{"compound": "tetragonal TiTaCo6", "space_group": "P4/mmm", "system": "+2% [100] uniaxial strain", "method": "PBE", "electronic density of states near the Fermi level (within about 0.2 eV) [states/eV per atom]": 1.068}
{"compound": "D022 TaAl3", "space_group": "I4/mmm", "system": "at 16 GPa", "method": "PBE", "electronic density of states near the Fermi level (within about 0.2 eV) [states/eV per atom]": 0.134}
{"compound": "tetragonal Ca2MnFeSi2", "space_group": "P-4m2", "method": "PBEsol", "electronic density of states near the Fermi level (within about 0.2 eV) [states/eV per atom]": 0.648, "spin polarization near EF [%]": -12.82, "maximum spin magnetic moment on a single atom [μ_B]": 2.065}
{"compound": "WCrSiN", "space_group": "Pmm2", "method": "r²SCAN+rVV10", "electronic density of states near the Fermi level (within about 0.2 eV) [states/eV per atom]": 0.466, "avg. Fermi velocity vF [10⁵ m/s]": 2.936, "spin polarization near EF [%]": 20.71, "maximum spin magnetic moment on a single atom [μ_B]": 1.665}
{"compound": "cubic Cr3Ga", "space_group": "Pm-3n", "method": "PBEsol", "electronic density of states near the Fermi level (within about 0.2 eV) [states/eV per atom]": 0.689}
{"compound": "tetragonal TlGaBi2", "space_group": "P-4m2", "system": "at the lattice parameters of InGaBi2", "method": "vdW-DF-cx", "remark": "doubtful", "electronic density of states near the Fermi level (within about 0.2 eV) [states/eV per atom]": 0.452, "avg. Fermi velocity vF [10⁵ m/s]": 7.042}
{"compound": "trigonal ZrWMo2N4", "space_group": "P-3m1", "method": "PBE", "electronic density of states near the Fermi level (within about 0.2 eV) [states/eV per atom]": 0.387}
{"compound": "orthorhombic TaTi3Si4", "space_group": "Pmmm", "system": "biaxially strained by +3% in the (001) plane", "method": "LAK", "electronic density of states near the Fermi level (within about 0.2 eV) [states/eV per atom]": 0.551}
{"compound": "Mn3Co5", "space_group": "Im-3m", "method": "PBE", "electronic density of states near the Fermi level (within about 0.2 eV) [states/eV per atom]": 0.991, "spin polarization near EF [%]": 3.22, "maximum spin magnetic moment on a single atom [μ_B]": 2.935}
{"compound": "LaNiZn", "space_group": "P-62m", "method": "PBEsol", "electronic density of states near the Fermi level (within about 0.2 eV) [states/eV per atom]": 0.716}
{"compound": "hexagonal thallium bismuth sulfide", "space_group": "P63/mmc", "system": "at the lattice parameters of TlInS2", "method": "PBEsol", "electronic density of states near the Fermi level (within about 0.2 eV) [states/eV per atom]": 0.035, "Hill shear modulus [GPa]": 25.38, "Young's modulus (Voigt–Reuss–Hill average) [GPa]": 68.08, "single-crystal elastic constant C11 [GPa]": 89.20, "single-crystal elastic constant C12 [GPa]": 56.45, "single-crystal elastic constant C13 [GPa]": 61.55}
{"compound": "orthorhombic TaNbO4", "space_group": "Cmmm", "method": "LDA", "electronic density of states near the Fermi level (within about 0.2 eV) [states/eV per atom]": 0.464}
{"compound": "orthorhombic WNb2", "space_group": "Fmmm", "system": "at the lattice parameters of WMo2", "method": "PBEsol", "electronic density of states near the Fermi level (within about 0.2 eV) [states/eV per atom]": 0.731, "avg. Fermi velocity vF [10⁵ m/s]": 6.755}
{"compound": "B11 TiAg", "space_group": "P4/nmm", "system": "at 1.5 GPa", "method": "vdW-DF2", "remark": "doubtful", "electronic density of states near the Fermi level (within about 0.2 eV) [states/eV per atom]": 0.545, "avg. Fermi velocity vF [10⁵ m/s]": 3.329}
{"compound": "hexagonal Ba3N", "space_group": "P63/mcm", "system": "-0.5% [0001] uniaxial strain", "method": "PBE+D3", "electronic density of states near the Fermi level (within about 0.2 eV) [states/eV per atom]": 0.709, "strain energy [meV atom⁻¹]": 0.144, "tension-positive uniaxial stress [GPa]": -0.257}
{"compound": "tetragonal ZnCu2", "space_group": "I4/mmm", "system": "at the lattice parameters of MgCu2", "method": "PW91", "electronic density of states near the Fermi level (within about 0.2 eV) [states/eV per atom]": 0.310}
{"compound": "orthorhombic MnFeCo3Ni3", "space_group": "Pmm2", "system": "at the lattice parameters of MnFePd3Ni3", "method": "PBEsol", "electronic density of states near the Fermi level (within about 0.2 eV) [states/eV per atom]": 1.143, "spin polarization near EF [%]": -61.69, "maximum spin magnetic moment on a single atom [μ_B]": 3.390}
{"compound": "orthorhombic Mo2GeSi3", "space_group": "Amm2", "system": "+1.6% [100] uniaxial strain", "method": "LDA", "electronic density of states near the Fermi level (within about 0.2 eV) [states/eV per atom]": 0.095}
{"compound": "orthorhombic WMoN2", "space_group": "Pmm2", "method": "LDA", "electronic density of states near the Fermi level (within about 0.2 eV) [states/eV per atom]": 0.501, "avg. Fermi velocity vF [10⁵ m/s]": 5.711}
{"compound": "tetragonal MnFeSe2", "space_group": "P-4m2", "method": "r²SCAN+rVV10", "electronic density of states near the Fermi level (within about 0.2 eV) [states/eV per atom]": 0.470, "avg. Fermi velocity vF [10⁵ m/s]": 3.631, "spin polarization near EF [%]": 2.44, "maximum spin magnetic moment on a single atom [μ_B]": 2.801}
{"compound": "tetragonal ErCoCuB2", "space_group": "I-4m2", "method": "PBE", "electronic density of states near the Fermi level (within about 0.2 eV) [states/eV per atom]": 3.235, "spin polarization near EF [%]": -78.42, "maximum spin magnetic moment on a single atom [μ_B]": 2.607}
{"compound": "rhombohedral PdNi", "space_group": "R-3m", "method": "r²SCAN+rVV10", "electronic density of states near the Fermi level (within about 0.2 eV) [states/eV per atom]": 0.651, "avg. Fermi velocity vF [10⁵ m/s]": 4.717, "spin polarization near EF [%]": -58.00, "maximum spin magnetic moment on a single atom [μ_B]": 0.940}
{"compound": "cubic gold", "space_group": "Im-3m", "method": "PBE", "electronic density of states near the Fermi level (within about 0.2 eV) [states/eV per atom]": 0.293, "avg. Fermi velocity vF [10⁵ m/s]": 13.72}
{"compound": "CoPdNiSi6", "space_group": "P3m1", "method": "r2SCAN", "electronic density of states near the Fermi level (within about 0.2 eV) [states/eV per atom]": 0.168}